Calculated properties

We ran r2SCAN+rVV10 on AgSn6As2P [R-3m] and found that its net magnetization is 0.00 μB per atom.
When Cs2SO4 [Fddd] is calculated with r2SCAN meta-GGA, the net magnetization is 0.00 μB per atom.
We ran r2SCAN meta-GGA on rhombohedral Ba₂GaAlH₉F [R3, #146] and found that its net magnetization is 0.00 μB per atom.
We ran r2SCAN meta-GGA on trigonal SrThCu₂Sn₂ [P-3m1, #164] and found that its net magnetization is 0.00 μB per atom.
When CsSbO2 [C2/c] is calculated with HSE06 hybrid DFT, the net magnetization is 0.00 μB per atom.
We ran r2SCAN+rVV10 on tetragonal ThNI [P4/nmm, #129] and found that its net magnetization is 0.00 μB per atom.
When trigonal LiCaAlN₂ [P3m1, #156] is calculated with r2SCAN meta-GGA, the net magnetization is 0.00 μB per atom.
When MgH3SCl3 [Pm] is calculated with HSE06 hybrid DFT, the net magnetization is 0.00 μB per atom.
We ran r2SCAN meta-GGA on cubic Li₃Pd [Fm-3m, #225] and found that its net magnetization is 0.00 μB per atom.
We ran r2SCAN+rVV10 on Ba4PdHg3 [Im-3m] and found that its net magnetization is 0.00 μB per atom.
When tetragonal SrAu₂O₄ [I4₁/a, #88] is calculated with r2SCAN meta-GGA, the net magnetization is 0.00 μB per atom.
When AgGaBr4 [I41/a] is calculated with r2SCAN+rVV10, the net magnetization is 0.00 μB per atom.